DFT results

clean β-Si3N4(0001) surface, C atom (bonded to 3 H and C; C-C 1.52 Å) of intact adsorbed acetylacetone (enol), θ = 0.67 nm⁻² by HSE06 ΔSCF on r²SCAN+rVV10 geometries (remark: its lab check passed, but had no case like this; the surface is metastable, as it has a lower form; at best metastable, as a reacted form is lower) -> core-level C 1s binding energy (from the vacuum level of the adsorbate-free surface, calibrated to one measured line) 290.76 eV
bare, unpassivated (101) surface of the anatase polymorph of TiO2, C atom (bonded to H and 2 O) of intact adsorbed HCOOH, θ = 0.86 nm⁻² by PBEsol ΔSCF on r²SCAN+rVV10 geometries (remark: less sure, as electrons probably drifted into a level that the hole pulls down) -> core-level C 1s binding energy (from the vacuum level of the adsorbate-free surface, calibrated to one measured line) 294.67 eV